## KNa3Ta4Si8O28 (P1)
r2SCAN meta-GGA results
magnetic moment per atom: 0.0 μB/atom

## Fe-Ni-Zn compound Fe4Ni5Zn (P4/m)
r2SCAN meta-GGA results
magnetic moment per atom: 1.5 μB/atom

## yttrium rhodium oxide (Y3RhO) (I4/mcm)
r2SCAN meta-GGA results
magnetic moment per atom: 0.0 μB/atom

## Cu32OTe24 (Cm)
r2SCAN meta-GGA results
magnetic moment per atom: 0.0 μB/atom